hexagonal Mn4HgGaC2 (manganese mercury gallium carbide) (#187) | r2SCAN | density: 8.769 g/cm³ | mean distance to the nearest neighbour: 2.189 Å | lattice constant a: 2.950 Å | lattice constant c: 12.91 Å | mean distance from the Hg site to its 12 nearest neighbours: 2.918 Å
hexagonal La6CuAuAl6Si4 (#189) | PET-MAD-S 1.6 (machine-learned potential) | volume: 22.5 Å³ per atom
monoclinic CaLaY2Te4 (calcium lanthanum yttrium telluride) (#10) | optB86b-vdW | density of states within about 0.4 eV of the Fermi level: 0.563 states/eV per atom
rhombohedral KMoBr6 (potassium molybdenum bromide) (#166) | PBEsol | volume: 30.7 Å³ per atom